Calculated properties

HSE06 with spin-orbit coupling where it matters, at 300 K predicts that zinc-blende CdSe [F$\bar{4}$3m, no. 216] has a density-of-states mass of the holes in HSE06 of 1.06 mₑ. DFT-HSE06 predicts that chalcopyrite CdSiAs$_2$ has a density-of-states mass of the holes in HSE06 of 0.29 mₑ, a complexity factor of the holes in HSE06 of 1.0, a hole mass in HSE06, in the lightest direction of 0.18 mₑ, a hole mass in HSE06, in the heaviest direction of 0.45 mₑ, a least vertical distance from the holes' band to the next, near its edge, in HSE06 of 0.20 eV and an assured complexity factor of the holes in HSE06 of 1.0. HSE06 with spin-orbit coupling where it matters, at 300 K predicts that Ca$_4$As$_2$S [I$\bar{4}$2d, no. 122] has a density-of-states mass of the holes in HSE06 of 0.48 mₑ. HSE06 with spin-orbit coupling where it matters, at 300 K gives Ca$_3$Al$_2$As$_4$ [C2/c, no. 15] a density-of-states mass of the holes in HSE06 of 0.37 mₑ.